Task: estimate the vdW-DF2 result for HfNi2Si2 [I4/mmm].
Answer: volume 14.4 Å³/atom

Task: estimate the SG4 result for Ti2RuRh [Fm-3m].
Answer: volume 14.3 Å³/atom